Simulation summary

Within r2SCAN, trigonal InGeIrO6 (P-31c) (at T = 600 K) is found to have a phononic part of the thermal conductivity for heat flow along the crystallographic a axis of 6.5 W/mK, a lattice thermal conductivity κl in the b direction of 6.5 W/mK and a κph ∥ c of 4.7 W/mK.
double perovskite OsLa2LiO6 (at T = 300 K) was studied in r2SCAN, where its cutoff frequency for 50% of the phonon heat transport equals 48 cm^-1 and its cutoff frequency for 90% of the phonon heat transport equals 122 cm^-1.